DFT results

r²SCAN+rVV10 predicts that ordered ThSb0.8As0.2 [R-3m, No. 166] has a plasma frequency of 3.66 eV, a rms Fermi velocity of 4.67 ×10⁵ m/s, a resistivity times mean free path of 18.4 ×10⁻¹⁶ Ω m², a lowest plasma frequency of 3.30 eV, a highest plasma frequency of 3.83 eV and a resistivity times mean free path along best axis of 17.2 ×10⁻¹⁶ Ω m².
r2SCAN predicts that Mg2NiZn2 [C2/c, No. 15] has a plasma frequency of 5.12 eV, a rms Fermi velocity of 6.66 ×10⁵ m/s, a resistivity times mean free path of 13.7 ×10⁻¹⁶ Ω m², a lowest plasma frequency of 4.69 eV, a highest plasma frequency of 5.33 eV and a resistivity times mean free path along best axis of 12.7 ×10⁻¹⁶ Ω m².
r2SCAN gives Ag3Cr2TiSe6 [C2/m] a plasma frequency of 0.26 eV, a rms Fermi velocity of 1.37 ×10⁵ m/s, a lowest plasma frequency of 0.24 eV, a highest plasma frequency of 0.28 eV, a resistivity times mean free path along best axis of 984 ×10⁻¹⁶ Ω m² and a spin polarisation of current of -100 %.
r2SCAN predicts that Fe6Ga2C [P4/mmm] has a plasma frequency of 2.74 eV, a rms Fermi velocity of 2.56 ×10⁵ m/s, a resistivity times mean free path of 18.9 ×10⁻¹⁶ Ω m², a lowest plasma frequency of 1.85 eV, a highest plasma frequency of 3.09 eV and a resistivity times mean free path along best axis of 15.9 ×10⁻¹⁶ Ω m².
r2SCAN gives Ni9Al2As [P4/mmm, No. 123] a plasma frequency of 2.14 eV, a rms Fermi velocity of 2.04 ×10⁵ m/s, a resistivity times mean free path of 26.3 ×10⁻¹⁶ Ω m², a lowest plasma frequency of 1.34 eV, a highest plasma frequency of 2.45 eV and a resistivity times mean free path along best axis of 19.4 ×10⁻¹⁶ Ω m².
r2SCAN predicts that MgCuSn2P4 [I-4, No. 82] has a plasma frequency of 3.13 eV, a rms Fermi velocity of 4.47 ×10⁵ m/s, a resistivity times mean free path of 23.5 ×10⁻¹⁶ Ω m², a lowest plasma frequency of 3.03 eV, a highest plasma frequency of 3.18 eV and a resistivity times mean free path along best axis of 22.7 ×10⁻¹⁶ Ω m².
r2SCAN predicts that BiPtTeO6 [P-31c, No. 163] has a plasma frequency of 2.29 eV, a rms Fermi velocity of 3.82 ×10⁵ m/s, a resistivity times mean free path of 36.2 ×10⁻¹⁶ Ω m², a lowest plasma frequency of 2.26 eV, a highest plasma frequency of 2.36 eV and a resistivity times mean free path along best axis of 34.2 ×10⁻¹⁶ Ω m².
r2SCAN gives Mg7Ga5 [C2/m, No. 12] a plasma frequency of 6.25 eV, a rms Fermi velocity of 9.15 ×10⁵ m/s, a resistivity times mean free path of 12.4 ×10⁻¹⁶ Ω m², a lowest plasma frequency of 5.84 eV, a highest plasma frequency of 6.55 eV and a resistivity times mean free path along best axis of 11.6 ×10⁻¹⁶ Ω m².
r2SCAN predicts that Th2OsAg [P21/m, No. 11] has a plasma frequency of 3.94 eV, a rms Fermi velocity of 4.95 ×10⁵ m/s, a resistivity times mean free path of 16.8 ×10⁻¹⁶ Ω m², a lowest plasma frequency of 3.64 eV, a highest plasma frequency of 4.14 eV and a resistivity times mean free path along best axis of 15.2 ×10⁻¹⁶ Ω m².
r²SCAN+U+rVV10 predicts that Ag3MoBr2Cl6 [C2/m, No. 12] has a plasma frequency of 0.58 eV, a rms Fermi velocity of 1.39 ×10⁵ m/s, a resistivity times mean free path of 226 ×10⁻¹⁶ Ω m², a lowest plasma frequency of 0.38 eV, a highest plasma frequency of 0.83 eV and a resistivity times mean free path along best axis of 124 ×10⁻¹⁶ Ω m².
r2SCAN predicts that YHfNi [P4/nmm, No. 129] has a plasma frequency of 3.23 eV, a rms Fermi velocity of 2.94 ×10⁵ m/s, a resistivity times mean free path of 14.5 ×10⁻¹⁶ Ω m², a lowest plasma frequency of 3.02 eV, a highest plasma frequency of 3.33 eV and a resistivity times mean free path along best axis of 13.9 ×10⁻¹⁶ Ω m².
r2SCAN gives Pd8AgAs2 [C2/m, No. 12] a plasma frequency of 3.88 eV, a rms Fermi velocity of 4.73 ×10⁵ m/s, a resistivity times mean free path of 16.7 ×10⁻¹⁶ Ω m², a lowest plasma frequency of 3.72 eV, a highest plasma frequency of 4.16 eV and a resistivity times mean free path along best axis of 14.8 ×10⁻¹⁶ Ω m².
r2SCAN predicts that La2Pd2Pb [P4/mbm, No. 127] has a plasma frequency of 3.60 eV, a rms Fermi velocity of 4.96 ×10⁵ m/s, a resistivity times mean free path of 20.2 ×10⁻¹⁶ Ω m², a lowest plasma frequency of 3.26 eV, a highest plasma frequency of 4.19 eV and a resistivity times mean free path along best axis of 17.8 ×10⁻¹⁶ Ω m².
r2SCAN predicts that Sc4SiC2S [P-6m2] has a plasma frequency of 3.52 eV, a rms Fermi velocity of 9.43 ×10⁵ m/s, a resistivity times mean free path of 37.6 ×10⁻¹⁶ Ω m², a lowest plasma frequency of 0.08 eV, a highest plasma frequency of 4.31 eV and a resistivity times mean free path along best axis of 25.1 ×10⁻¹⁶ Ω m².
r2SCAN gives HfZr2Ge2 [P4/mbm, No. 127] a plasma frequency of 3.19 eV, a rms Fermi velocity of 3.19 ×10⁵ m/s, a resistivity times mean free path of 16.0 ×10⁻¹⁶ Ω m², a lowest plasma frequency of 2.99 eV, a highest plasma frequency of 3.56 eV and a resistivity times mean free path along best axis of 12.8 ×10⁻¹⁶ Ω m².
r2SCAN predicts that La2Zn4Ga3Al [P-4m2] has a plasma frequency of 4.73 eV, a rms Fermi velocity of 7.67 ×10⁵ m/s, a resistivity times mean free path of 17.5 ×10⁻¹⁶ Ω m², a lowest plasma frequency of 3.94 eV, a highest plasma frequency of 5.07 eV and a resistivity times mean free path along best axis of 15.7 ×10⁻¹⁶ Ω m².